DFT results

RPBE gives an individual Ni atom on the (100) surface of Ir (remark: the same calculation in r2SCAN+rVV10 missed its lab check on barriers; functionals disagree on its spin) an E$_a$ for hopping along the fast-diffusion direction of 0.781 eV and an E$_a$ for exchange with a surface atom of 1.173 eV. ωB97M-V//r²SCAN+rVV10 predicts that Ru(EtCp)2 adsorbed on bare Ge(100), with buckled dimers (p(2×2)) (molecularly adsorbed at 0.78 per nm²) (remark: the same calculation in r2SCAN+rVV10 missed its lab check; partly dissociated, with a bond stretched by over 18%) has a binding energy to the surface (negative if bound) of -0.99 eV. r2SCAN gives CdS:Cl (wurtzite, P6₃mc) with Cl replacing 2.78% of the S atoms (5.5×10²⁰ cm⁻³) (neutral dopant repeated periodically, cell clamped at the dopant-free r2SCAN+rVV10 lattice, SO coupling ignored) (remark: not checked against measurements) a Fermi level position above the CBM (pristine host, same electron density, compensating jellium) of 0.950 eV. HSE06 gives Mg incorporated on the Si sublattice adjacent to vanadium incorporated on the Si sublattice in 4H-silicon carbide (P6$_3$mc) (4H polytype, charge -2, spin 1/2, on the quasi-cubic site of Si and the quasi-cubic site of Si, about C1 symmetry, nucleus: V with 4 C at 1.85 to 2.01 Å, part of the defect and with the most spin) (remark: not checked against measurements) a quadrupole coupling constant e²qQ/h for ⁵¹V of -4.54 MHz and an electric field gradient asymmetry parameter of 0.47.